Computed values

| crystal | space group | case | functional | result | experimental value |
|---|---|---|---|---|---|
| B2 ruthenium monosilicide | - | - | r2SCANh | density 8.77 g/cm^3; energy relative to competing phases 12 meV per atom | density 8.5 g/cm³ (β, B2) |
| NaSr2YMg8N8 | C2/m, monoclinic | - | r²SCAN | density 3.62 g/cm^3; energy relative to competing phases 68 meV per atom; cohesive energy 3.92 eV per atom | - |
| Hg2Zn3GeP2Se4 | P-4m2 | - | r²SCAN | density 6.13 g/cm^3; energy relative to competing phases 40 meV per atom; cohesive energy 2.61 eV per atom | - |
| Ta7Ni18Pd3 | C2/m | - | r²SCAN | density 12.53 g/cm^3; energy relative to competing phases 28 meV per atom; cohesive energy 5.75 eV per atom; density of states at the Fermi energy 0.36 per eV per atom | - |
| rocksalt calcium telluride | - | - | r2SCAN+rVV10 | density 4.36 g/cm^3; cohesive energy 4.29 eV per atom | density 4.33 g/cm³ (B1), cohesive energy 662 kJ/mol, or 3.43 eV per atom (heats of formation) |
| Nd16C2O23 | P1, triclinic | - | r²SCAN | density 6.39 g/cm^3; energy relative to competing phases 47 meV per atom | - |
| Na15Mg4Al7Sn4O30 | P1, triclinic | - | r²SCAN | density 3.26 g/cm^3; energy relative to competing phases 105 meV per atom; cohesive energy 4.81 eV per atom | - |
| TlSrVO5 | C2/c, monoclinic | - | r²SCAN | density 5.95 g/cm^3; cohesive energy 5.16 eV per atom | - |
| PbTiO4 | Cmm2, orthorhombic | - | r2SCAN+rVV10 | density 7.26 g/cm^3; cohesive energy 5.39 eV per atom | - |
| Zr2TlB3 | P-6m2, hexagonal | - | r²SCAN | density 8.44 g/cm^3; cohesive energy 6.13 eV per atom; density of states at the Fermi energy 0.273 per eV per atom | - |
| ruthenium monoboride | P63/mmc, hexagonal | - | r²SCAN | density 9.22 g/cm^3; energy relative to competing phases 172 meV per atom; cohesive energy 6.43 eV per atom; density of states at the Fermi energy 0.68 per eV per atom | - |
| Cu3Al2W2O12 | Pn-3, cubic | - | r2SCAN+U | density 6.97 g/cm^3; energy relative to competing phases 22 meV per atom | - |
| B2 rubidium iodide | - | - | r2SCAN+rVV10 | density 4.23 g/cm^3; energy relative to competing phases -281 meV per atom; cohesive energy 2.85 eV per atom | RbI (Fm-3m): cohesive energy 123.6 kcal/mol; RbI (cubic, Fm-3m): density 3.551 g/cm³ (single crystal, 300 K) |
| La3CuSiTe7 | P63 | - | r²SCAN | density 6.10 g/cm^3; energy relative to competing phases -5 meV per atom; cohesive energy 4.27 eV per atom | - |
| Li2Mg30Zn8O39 | P4/mmm, tetragonal | - | r²SCAN | density 4.20 g/cm^3; energy relative to competing phases 33 meV per atom; cohesive energy 4.87 eV per atom | - |
| Cu16Cd7ZnSi8Te8S24 | Cm, monoclinic | spin-restricted | r2SCANh | density 4.81 g/cm^3 | - |
| Pb3Ta2S4 | P-3m1, trigonal | - | vdW-DF3-opt2 | density 9.12 g/cm^3; energy relative to competing phases 30 meV per atom; density of states at the Fermi energy 0.33 per eV per atom | - |
| Sr5Bi2Te2 | R-3m, rhombohedral | - | r2SCAN+rVV10 | density 5.17 g/cm^3; energy relative to competing phases 105 meV per atom; cohesive energy 3.64 eV per atom | - |
| Ta4Se9 | Cmcm, orthorhombic | - | r2SCAN+rVV10 | density 7.91 g/cm^3; energy relative to competing phases 35 meV per atom; cohesive energy 5.29 eV per atom; density of states at the Fermi energy 0.23 per eV per atom | - |
| Co3NiPd2 | Pm, monoclinic | - | r²SCAN | density 10.12 g/cm^3; energy relative to competing phases 69 meV per atom; cohesive energy 4.46 eV per atom; density of states at the Fermi energy 0.62 per eV per atom | - |
| AgCu2O4 | C2/m | - | r²SCAN | density 6.53 g/cm^3; cohesive energy 3.47 eV per atom; density of states at the Fermi energy 0.357 per eV per atom | - |
| ScZr2N | R3m, rhombohedral | - | r²SCAN | density 5.74 g/cm^3; energy relative to competing phases 27 meV per atom; cohesive energy 6.12 eV per atom; density of states at the Fermi energy 0.50 per eV per atom | - |
| GaSb3S6 | P21/m, monoclinic | - | r2SCAN+rVV10 | density 4.08 g/cm^3; energy relative to competing phases 50 meV per atom; cohesive energy 3.36 eV per atom | GaSb3S6 (amorphous): density 4.038 g/cm³ |
| ThNi3 | P63/mmc, hexagonal | - | r2SCAN+rVV10 | density 11.29 g/cm^3; cohesive energy 5.58 eV per atom; density of states at the Fermi energy 0.326 per eV per atom | - |
| AgPdO3 | Cmmm, orthorhombic | - | r2SCANh | density 7.50 g/cm^3; energy relative to competing phases 71 meV per atom | - |
| half-Heusler TiCoAs | - | - | r²SCAN | density 7.00 g/cm^3; energy relative to competing phases -153 meV per atom; cohesive energy 4.95 eV per atom | - |
| Pt3Ga2GeSi3 | Pcca, orthorhombic | - | r²SCAN | density 9.98 g/cm^3; energy relative to competing phases 65 meV per atom; cohesive energy 4.98 eV per atom; density of states at the Fermi energy 0.21 per eV per atom | - |
| Ba3Ta4O12 | P4/mmm | - | r²SCAN | density 8.32 g/cm^3; energy relative to competing phases 42 meV per atom; cohesive energy 6.98 eV per atom; density of states at the Fermi energy 0.17 per eV per atom | - |
| Ba2PtSi2O7 | P-421m, tetragonal | - | r2SCAN+rVV10 | density 5.65 g/cm^3; energy relative to competing phases 136 meV per atom; cohesive energy 6.03 eV per atom | - |
| V2AsSe | P-6m2 | - | r²SCAN | density 6.05 g/cm^3; energy relative to competing phases 64 meV per atom; cohesive energy 4.48 eV per atom | - |
| KSc3In2Se6 | Cmcm, orthorhombic | - | r2SCAN+rVV10 | density 4.82 g/cm^3; energy relative to competing phases 22 meV per atom; cohesive energy 4.46 eV per atom | - |
| CsTbTeCl2 | Pnma | - | HSEsol | density 4.77 g/cm^3; energy relative to competing phases 26 meV per atom | - |